Calculated properties

* FeCo2 [P-3m1]: PBE density of states within about 0.2 eV of the Fermi level 0.961 states/eV per atom, mean Fermi velocity 3.170 10⁵ m/s, spin polarisation near the Fermi level -66.55 %, largest spin moment on one atom 2.539 μB
* GaRu3C [Pm-3m]: r²SCAN density of states within about 0.2 eV of the Fermi level 0.870 states/eV per atom
* Au3Ag [Pmmn]: r²SCAN density of states within about 0.2 eV of the Fermi level 0.313 states/eV per atom
* SbAgSn2Al2 [P-6m2], at 1.5 GPa: LAK (remark: doubtful) density of states within about 0.2 eV of the Fermi level 0.335 states/eV per atom
* SnGeSe4 [P-3m1], +2% biaxial strain in the (0001) plane: LDA density of states within about 0.2 eV of the Fermi level 0.194 states/eV per atom
* Cu [Fm-3m], -1.5% biaxial strain in the (110) plane: PBEsol density of states within about 0.2 eV of the Fermi level 0.306 states/eV per atom, mean Fermi velocity 10.74 10⁵ m/s
* Tl3Mg [P63/mmc]: PBE (remark: doubtful) density of states within about 0.2 eV of the Fermi level 0.480 states/eV per atom
* LiZrPt2 [Fm-3m], at 2 GPa: PBE density of states within about 0.2 eV of the Fermi level 0.471 states/eV per atom, mean Fermi velocity 7.529 10⁵ m/s
* Ta3Ti2C5 [C2/m], +1.5% uniaxial strain along [010]: r²SCAN density of states within about 0.2 eV of the Fermi level 0.286 states/eV per atom, energy relative to the unstrained cell 4.506 meV/atom, uniaxial stress, positive in tension 9.013 GPa
* TaSe2, two-dimensional crystal, on the lattice of MoSe2: PBE+rVV10L density of states within about 0.2 eV of the Fermi level 0.937 states/eV per atom
* WN [P63/mmc]: LDA density of states within about 0.2 eV of the Fermi level 0.626 states/eV per atom, mean Fermi velocity 4.579 10⁵ m/s, shear modulus (Hill average) 127.5 GPa, Young's modulus (Hill average) 346.4 GPa, elastic constant C11 631.6 GPa, elastic constant C12 279.6 GPa [experiment: WN (phase not stated): Young's modulus = 390 GPa (single crystal)]
* InGaBAs3 [P3m1]: PBE density of states within about 0.2 eV of the Fermi level 0.052 states/eV per atom
* NbSnTe4 [P3m1], -0.75% biaxial strain in the (0001) plane: revPBE density of states within about 0.2 eV of the Fermi level 0.832 states/eV per atom
* AgCuS [P4/nmm], at 8 GPa: PBEsol (remark: doubtful) density of states within about 0.2 eV of the Fermi level 0.076 states/eV per atom
* ReRh3 [P63/mmc]: PBE density of states within about 0.2 eV of the Fermi level 1.143 states/eV per atom
* NbTiS4 [P-6m2], +3.38% shear strain between [11-20] and [1-100]: r2SCAN+D3(BJ) density of states within about 0.2 eV of the Fermi level 0.471 states/eV per atom, energy relative to the unstrained cell 4.084 meV/atom, shear stress 1.974 GPa
* InBNAs [P3m1], at 2 GPa: r2SCAN+rVV10 density of states within about 0.2 eV of the Fermi level 0.360 states/eV per atom
* ScBP2 [P-3m1], +0.75% uniaxial strain along [0001]: PBE+D3(BJ) density of states within about 0.2 eV of the Fermi level 0.473 states/eV per atom, energy relative to the unstrained cell 0.683 meV/atom, uniaxial stress, positive in tension 1.941 GPa
* MgSi3 [P-6m2]: PBE density of states within about 0.2 eV of the Fermi level 0.431 states/eV per atom
* ZrTiV2N4 [P2/m], +2.4% biaxial strain in the (001) plane: LDA (remark: doubtful) density of states within about 0.2 eV of the Fermi level 0.533 states/eV per atom, energy relative to the unstrained cell 18.17 meV/atom, mean in-plane stress, positive in tension 12.44 GPa
* TaNbP2 [P-6m2], at 8 GPa: r²SCAN density of states within about 0.2 eV of the Fermi level 0.147 states/eV per atom
* Si4Ge3C [P-43m], +3% biaxial strain in the (111) plane, other dimensions held: PBE (remark: doubtful) density of states within about 0.2 eV of the Fermi level 0.060 states/eV per atom
* VWN2 [Pmn21], +4.5% biaxial strain in the (001) plane, other dimensions held: rev-vdW-DF2 density of states within about 0.2 eV of the Fermi level 0.756 states/eV per atom
* Li2MgCd [Fm-3m]: PBE density of states within about 0.2 eV of the Fermi level 0.360 states/eV per atom, mean Fermi velocity 9.741 10⁵ m/s